Calculations on N2 Nb1 O6 Sr4 Ta1 (#38) with DD-PBE0 yield a computed smallest direct gap of 1.974 eV and a median energy of the optical transitions of 7.829 eV. With MACE-MPA-0 (machine-learned potential), we obtain for BaPbGe2O6 (Fm-3m) a shear modulus (Hill average) of 90.48 GPa, a Young's modulus (Hill average) of 228.2 GPa, an elastic constant C11 of 225.9 GPa, an elastic constant C12 of 125.5 GPa, an elastic constant C44 of 134.1 GPa and a Poisson's ratio (Hill average) of 0.261. Calculations on B4 Fe3 Mn1 (#25) with DFT (PBEsol) (remark: without LO-TO splitting) yield a top optical phonon of 762 cm-1. Calculations on Al1 Cu1 Ru1 (#74) (+0.5% uniaxial strain along [001]) with r2SCAN meta-GGA yield a longest distance from Ru to its first shell of neighbours of 2.996 Å and a mean transverse strain of -0.139 %.